First-principles data

Task: estimate the ωB97X-D3(BJ) result for the pre-reactive complex of the abstraction SnCl2 + H → SnCl + HCl in the gas phase (in the doublet electronic state).
Answer: ΔS(298 K, 1 bar) relative to separated reactants -97.7 J/(mol K), length of the additional Sn-H bond between the two reactants 1.73 Å, Mayer bond order (MBO) of the additional Sn–H bond linking the reactants 0.89, net Hirshfeld charge on the first reactant moiety 0.05 e and net unpaired spin population on the atoms from the first reactant 0.86

Q: What does ωB97X-D3(BJ) give for the reactant complex of the gas-phase abstraction Pt(CH3)2(cod) + H → Pt(CH2)(CH3)(cod) + H2 (doublet; cod: 1,5-cyclooctadiene)?
A: The ΔS(298 K, 1 bar) relative to separated reactants is -99.6 J/(mol K), the length of the additional Pt-H bond between the two reactants is 1.63 Å, the Mayer bond order (MBO) of the additional Pt–H bond linking the reactants is 0.80, the net Hirshfeld charge on the first reactant moiety is 0.07 e and the net unpaired spin population on the atoms from the first reactant is 0.80.

Q: What does ωB97X-D3(BJ) (ωB97X-V for some structures) give for the reactant complex of the gas-phase oxidative addition Ru(PhEt) + CH3OH → RuH(CH3O)(PhEt) (triplet; PhEt: ethylbenzene)?
A: The ΔS(298 K, 1 bar) relative to separated reactants is -151.7 J/(mol K).

Task: estimate the ωB97X-D3(BJ) result for the product complex of the gas-phase ligand exchange TaI5 + AlH3 → TaHI4 + AlH2I (singlet).
Answer: ΔS(298 K, 1 bar) relative to separated reactants -142.5 J/(mol K), length of the additional Ta-Al bond between the two reactants 2.92 Å, Mayer bond order (MBO) of the additional Ta–Al bond linking the reactants 0.34, length of the additional Ta-H bond between the two reactants 1.85 Å, Mayer bond order (MBO) of the additional Ta–H bond linking the reactants 0.51 and length of the additional I-Al bond between the two reactants 2.59 Å

Task: estimate the ωB97X-D3(BJ) result for an intermediate of the gas-phase reaction Zr(N(CH3)2)4 + cyclo[NHSiH2NHSiH2] → Zr(NHSiH2NHSiH2N(CH3)2)(N(CH3)2)3 (singlet, with both the old and the new bonds; second reactant: a molecular model of a silazane ring of two Si; surface modeled: silicon nitride) (remark: a structure keeps a stray imaginary mode).
Answer: ΔS(298 K, 1 bar) relative to separated reactants -220.1 J/(mol K)

Q: What does ωB97X-D3(BJ) give for the BH(CH3)2···BH2CH3 product complex formed by gas-phase ligand exchange between B(CH3)3 and BH3 (total electron spin 0)?
A: The ΔS(298 K, 1 bar) relative to separated reactants is -158.1 J/(mol K), the bond length d_B–B of the additional intermolecular bond between the reactants is 1.80 Å, the Mayer bond order (MBO) of the additional B···B interaction between the reactants is 0.33, the length of the additional B-H bond between the two reactants is 1.34 Å, the Mayer bond order (MBO) of the additional B–H bond linking the reactants is 0.45 and the net Hirshfeld charge on the first reactant moiety is -0.06 e.

Q: What does ωB97X-D3(BJ) give for the entrance-channel complex of the protolysis TiF4(g) + (CH3)2NNH2(g) → Ti(CH3N(CH3)NH)F3(g) + HF(g) (total electron spin 0)?
A: The ΔS(298 K, 1 bar) relative to separated reactants is -165.2 J/(mol K) and the net Hirshfeld charge on the first reactant moiety is -0.25 e.

Task: estimate the ωB97X-D3(BJ) result for the product complex of the gas-phase protolysis Ru(EtCp)2 + N2H4 → Ru(NH2NH)(EtCp) + EtCpH (singlet; EtCpH: 1-ethylcyclopentadiene).
Answer: ΔS(298 K, 1 bar) relative to separated reactants -174.0 J/(mol K) and net Hirshfeld charge on the first reactant moiety 0.00 e